Calculated properties

thermal ALD of Rh on Rh(111) using Rh(acac)(cod) and (CH₃)₃CNH₂, doses: 10 Pa for 2 s then 100 Pa for 10 s, with 5 s purges, acac: acetylacetonate, cod: 1,5-cyclooctadiene
functional: a mean-field microkinetic model on optB88-vdW//rev-vdW-DF2 (worse than guessing on published processes)
remark: this model missed its lab check; the model has no sink for the precursor's carbon, so any that stays limits growth; no growth of Rh, with solid C favoured; that may be false, as this functional puts deposition too far uphill
net areal density of Rh atoms added per cycle at 100 °C: 0.00 atoms/nm²
net areal density of Rh atoms added per cycle at 200 °C: 0.00 atoms/nm²
net areal density of Rh atoms added per cycle at 300 °C: 0.00 atoms/nm²
net areal density of Rh atoms added per cycle at 400 °C: 0.00 atoms/nm²